Formula & Space group & System & Method & Remark & Result \\
\hline
CaTl2Bi2 & P63/mmc & - & r²SCAN & - & volume per atom 36.6 Å³/atom \\
barium copper oxide Ba$_{2}$CuO$_{3}$ & Immm, No. 71 & - & r²SCAN & - & maximum distance from Cu to its first-shell neighbors 2.059 Å \\
LaMn2Ge2N & Cmmm & - & HSE06 & - & calculated band-gap energy 0.00 eV \\
HgB$_{2}$GeO$_{6}$ & R$\bar{3}$, No. 148 & (11$\bar{2}$0) plane strained biaxially by -2.25%, remaining dimensions unchanged & LDA & - & calculated smallest direct gap 2.636 eV \\
Ag$_{2}$HgSiS$_{3}$Te & Cm, No. 8 & - & PET-OMAD-S (machine-learned potential) & - & softest optical mode frequency at q = 0 (negative if unstable) 29.94 cm-1 \\
NbMo2SiC4 & P3m1 & P3m1 order with 20% unlike pairs & AM05 & - & near-Fermi-level density of states (DOS, window half-width ≈ 0.4 eV) 0.486 states/eV per atom \\
ordered Ta$_{1.5}$Nb$_{0.5}$O$_{3}$ & P$\bar{1}$, No. 2 & +2.4% [100] uniaxial strain & HSE06 & - & calculated band-gap energy 0.91 eV \\
Na$_{2}$HCl & P4/mmm, No. 123 & - & PBEsol & - & formation enthalpy -0.96 eV atom⁻¹ \\
C6H10F6N2Si & P2/c & at 2 GPa & LDA & - & average electron effective mass 1.79 m0 \\
thallium niobium oxide TlNbO$_{4}$ & P2/c, No. 13 & - & PBEsol & doubtful & directionally averaged hole effective mass (harmonic mean) 1.277 m0 \\
Ti-Co-Ni-Zn compound TiCoNiZn & F$\bar{4}$3m, No. 216 & - & GAM & - & formation enthalpy -0.23 eV atom⁻¹ \\
Sn3S5Te & P31m & - & rev-vdW-DF2 & - & formation enthalpy -0.42 eV atom⁻¹ \\
Pd-Au-Cu compound Pd$_{5}$Au$_{2}$Cu & I4/mmm, No. 139 & - & r²SCAN & - & a-axis lattice constant 5.516 Å; c-axis length 8.017 Å; theoretical density 13.48 g/cm^3; average nearest-neighbour interatomic distance 2.758 Å; minimum first-shell coordination distance d$_{min}$ of Cu 2.758 Å; maximum distance from Cu to its first-shell neighbors 2.796 Å \\
LaLuO3 & Imma & - & r2SCAN-L & - & directionally averaged hole effective mass (harmonic mean) 1.022 m0 \\
Ga3AlSe3S & P3m1 & at 3 GPa & rev-vdW-DF2 & - & 50th-percentile optical transition energy 4.726 eV \\
LaSeCl & Pnma, No. 62 & - & HSE06 & - & formation enthalpy -2.44 eV atom⁻¹ \\
ordered La$_{4}$PtSeTe$_{0.5}$S$_{1.5}$ & C2/m, No. 12 & (100) biaxial strain, ε = -2.25% & r²SCAN & - & near-Fermi-level density of states (DOS, window half-width ≈ 0.4 eV) 0.593 states/eV per atom; strain energy 15.95 meV/atom; mean biaxial stress (tension positive) -4.357 GPa \\
Ga$_{5}$NAs$_{3}$Sb & R3m, No. 160 & - & PBEsol & - & theoretical density 5.489 g/cm^3; average nearest-neighbour interatomic distance 2.322 Å; a-axis lattice constant 3.917 Å; c-axis length 48.43 Å; mean first-shell distance at the Ga site 2.411 Å \\
ordered Cs$_{0.5}$Rb$_{0.5}$H & P4/mmm, No. 123 & (110) biaxial strain, ε = -1.2% & PBEsol & - & volume per atom 23.5 Å³/atom \\
calcium magnesium selenide CaMg$_{5}$Se$_{6}$ & C2/m, No. 12 & (100) plane strained biaxially by +1.6%, remaining dimensions unchanged & WC & - & directionally averaged hole effective mass (harmonic mean) 0.367 m0; strain energy 4.992 meV/atom; mean biaxial stress (tension positive) 2.261 GPa \\
TaPt2 & Fd-3m & - & OFR2 & - & formation enthalpy -0.25 eV atom⁻¹ \\
Pd$_{3}$TaTeSe$_{7}$ & Pm, No. 6 & lattice fixed to that of Pt$_{3}$TaTeSe$_{7}$ & TASK & - & near-Fermi-level density of states (DOS, window half-width ≈ 0.4 eV) 0.392 states/eV per atom \\
Pd3Te8 & R-3 & +0.8% uniaxial strain along [0001] & rSCAN & - & calculated band-gap energy 0.00 eV \\
InBSb2 & P3m1 & - & r²SCAN & - & theoretical density 6.101 g/cm^3; average nearest-neighbour interatomic distance 2.549 Å; a-axis lattice constant 3.703 Å; c-axis length 16.92 Å; mean first-shell distance at the Sb site 2.507 Å \\